Simulation summary

We ran DFT-HSE06 on the (1 1 0) surface of KPbF2Br (Cmcm) (t_film = 10.8 Å) and found that its surface energy per unit area is 0.22 J m-2. When Ni substituting for Pd in LaPd2Al3 (P6/mmm) (1 in 12) is calculated with DFT-r2SCAN, the N(E) within ~0.4 eV of E_F is 0.469 states/eV per atom. We ran DFT-r2SCAN on the (1 1 0) surface of ZrTi4Co (P4/mmm) (t_film = 8.4 Å) (remark: doubtful) and found that its surface energy per unit area is 1.82 J m-2. We ran HISS on the (100) surface of Fe2PdAl2B2 (Cmmm) (7.2 Å film) and found that its net magnetic moment μ is 0.67 Bohr magnetons per atom. When Cs4BaSrCd2As4 (I-42m) is calculated with PET-OMAD-S+D3(BJ) (machine-learned potential), the VRH shear modulus G is 10.60 GPa, the Hill Young's modulus E_H is 27.97 GPa, the highest Γ-point phonon frequency of the simulation cell is 198.7 1/cm, the E_mix (ref. Cs2SrCdAs2 and Cs2BaCdAs2, both P-4m2) is 1.500 meV per atom, the Hill-averaged Poisson ratio is 0.319 and the longitudinal sound velocity v_l (polycrystalline) is 2.725 km s⁻¹. We ran DFT-r2SCAN on InGaTeS5 (P1) (remark: doubtful: two programs disagree under PBEsol) and found that its lattice parameter a is 6.550 Å, its lattice parameter c is 6.883 Å and its average distance between Ga and its 4 nearest neighbours is 2.288 Å. We ran LDA+U on V2Te9 (C2/c) (remark: doubtful: a missing or small moment may come from starting with too little spin, or none) and found that its calculated largest spacing between adjacent energy levels near the Fermi level is 0.240 eV and its calculated highest occupied to lowest unoccupied eigenvalue gap is 0.240 eV. When the (11-20) surface of KTiS2 (R3m) (t_film = 7.1 Å) is calculated with DFT-r2SCAN, the EA is 1.84 eV. We ran DFT-PBEsol on the (11-20) surface of KRhF6 (R-3m) (3.8 Å film) and found that its workfunction is 7.57 eV. We ran DFT-r2SCAN on a neutral Au vacancy (VAu) in Au4Ag4Sn (I4/mmm) (27-atom supercell) and found that its N(E) within ~0.4 eV of E_F is 0.271 states/eV per atom. We ran MACE-MPA-0 (machine-learned potential) on MnRuBi2P2 (Pm) and found that its polycrystalline shear wave velocity is 1.892 km s⁻¹ and its θ_D^el is 229.3 K. When the (1 0 0) surface of Zr2Zn3 (P4/mbm) (t_film = 12.9 Å) is calculated with v2-sregTM, the N(E) within ~0.2 eV of E_F is 0.597 states/eV per atom. When Se substituting for C (site 2 of 2) in Hf8C3N2 (C2/m) (1 in 6) is calculated with r²SCAN+D3(BJ)+SOC, the N(E) within ~0.4 eV of E_F is 0.434 states/eV per atom. When the (1 0 0) surface of GeTe (P4/m) (t_film = 11.1 Å) is calculated with vdW-DF3-opt2, the EA is 4.26 eV. Experiment gives GeTe (R3m) an electron affinity of 4.2 eV (2e+20 carriers per cm³, from Al-Al2O3-GeTe junction, tunnelling). We ran DFT-PBEsol on the (11-20) surface of Zr4SnC2Se (P-6m2) (t_film = 6.8 Å) and found that its N(E) within ~0.2 eV of E_F is 0.675 states/eV per atom. We ran DFT-r2SCAN on the (10-10) surface of FeCo8Ni3 (P-31m) (t_film = 3.7 Å) and found that its average nearest-neighbor distance is 2.324 Å, its separation of the film's two opposite outermost atomic planes is 2.288 Å and its shortest interatomic distance is 2.268 Å.